DyUO4 [Fd-3m] by HSE (remark: 4f levels left out) => calculated smallest valence-to-conduction band separation at the same k-point 2.65 eV
Ra2InNbO6 [Fm-3m] by HSE => calculated smallest valence-to-conduction band separation at the same k-point 5.09 eV
Li2PbZn3O6 [P31m] by r²SCAN+rVV10 => calculated smallest valence-to-conduction band separation at the same k-point 0.94 eV
Th5N6H2 [R-3m] by HSE => calculated smallest valence-to-conduction band separation at the same k-point 2.85 eV, calculated Eg (with SOC) 2.55 eV